Simulation summary

InGaCdO4 (R3m) | rSCAN | computed smallest direct gap: 1.183 eV
Zn2SnGeN4 (Pc) | GLLB-SC | computed E_g: 1.51 eV
YSc2In2N5 (Immm) | PBE (remark: doubtful) | m_e*: 0.16 m_e
Cd2SSe (R-3m) | PET-MAD-S 1.6 (machine-learned potential) (remark: without LO-TO splitting) | highest optical phonon frequency at Γ: 227 cm⁻¹